Computed values

According to PBEsol (partly with r²SCAN force constants) + T-matrix and Boltzmann transport, In on C's site in 3C-SiC [F-43m] (charge +1, 2 unpaired electrons, no free-carrier scattering, 1e20 defects/cm³) (remark: the same calculation in r2SCAN missed its lab check on dopants that give free carriers; leaves out scattering by the defect's spin or reorientation; rough, as its electronic state depends on the k-points) has a mean phonon-defect scattering rate from the mass change alone (2 THz) of 1.4 ns⁻¹, a mean phonon-defect scattering rate from the mass change alone (3 THz) of 12 ns⁻¹, a mean phonon-defect scattering rate from the mass change alone (4 THz) of 99 ns⁻¹, a mean phonon-defect scattering rate from the mass change alone (6 THz) of 230 ns⁻¹, a mean phonon-defect scattering rate from the mass change alone (8 THz) of 76 ns⁻¹ and a mean phonon-defect scattering rate from the mass change alone (12 THz) of 86 ns⁻¹.